Computed values

tetragonal Zr8NiPtAlGa [P422, tetragonal], superlattice with 1/1 periodicity | r2SCAN | density of states N(E) averaged over approximately EF ± 0.4 eV 1.170 states/eV per atom
lautite (CuAsS) | PBEsol | density of states N(E) averaged over approximately EF ± 0.4 eV 0.105 states/eV per atom